* 4H-silicon carbide (space group #186), Va(C)-Si(C), 4H polytype, charge -1, spin 1/2, on the quasi-cubic site of C and the quasi-cubic site of C, about C1 symmetry, nucleus: C with 4 Si at 1.86 to 1.92 Å, 4.77 Å from the atom with the most spin: HSE06 isotropic ¹³C hyperfine coupling a 11.9 MHz, axial ¹³C hyperfine coupling b (A∥ = a + 2b) 3.00 MHz, net spin on the atom (in its Voronoi cell) 0.026 electrons, net s spin on the atom (in its PAW sphere) 0.002 electrons, net p spin on the atom (in its PAW sphere) 0.015 electrons